DFT results

When Ni₂PbTi [#225] is calculated with HSE06, the density of electronic states g(E) within roughly 0.2 eV on either side of the Fermi level is 0.376 states/eV per atom, the average band velocity magnitude at EF is 4.967 10⁵ m/s, the G_Hill is 40.74 GPa, the E_Hill is 112.6 GPa, the C11 is 186.2 GPa and the C12 is 145.8 GPa.
When NbAs [P-6m2] is calculated with HSE06, the density of electronic states g(E) within roughly 0.2 eV on either side of the Fermi level is 0.149 states/eV per atom.
When HfPt₂Si₂ [#139] (at the lattice parameters of HfNi₂Si₂) is calculated with PBEsol, the density of electronic states g(E) within roughly 0.2 eV on either side of the Fermi level is 0.475 states/eV per atom.
We ran r2SCAN+SOC on Mn2N [Pnnm] and found that its density of electronic states g(E) within roughly 0.2 eV on either side of the Fermi level is 0.391 states/eV per atom, its highest spin moment of any atom is 2.649 Bohr magnetons and its largest single-atom μ_orb (magnitude) is 0.008 Bohr magnetons. In experiments on Mn2N (ξ-Fe2N type, Pbcn), the ordered moment is 1.4 μB (for Mn, 230 K, neutron diffraction).